We ran PBEsol on orthorhombic KInHf₂Se₆ (Amm2, orthorhombic) (at 2 GPa) (remark: doubtful: the cell's symmetry or starting geometry may have kept it from a lower structure) and found that its DOS within ~0.2 eV of E_F is 0.235 states/eV per atom.